HSE run on wurtzite zinc(II) oxide, defect pair of a Sn substitutional on Zn and a Zn vacancy defect, charge +1, spin 1/2, about C1 symmetry, nucleus: Zn with 4 O at 1.93 to 2.00 Å, 2.0 Å from the atom with the most spin (remark: the isotropic part lacks core polarization) finished: ⁶⁷Zn HFC tensor eigenvalue of least magnitude = -16.7 MHz, intermediate-magnitude principal value of the ⁶⁷Zn hyperfine tensor = -17.7 MHz, zinc-67 hyperfine interaction along the principal axis of strongest coupling = -22.5 MHz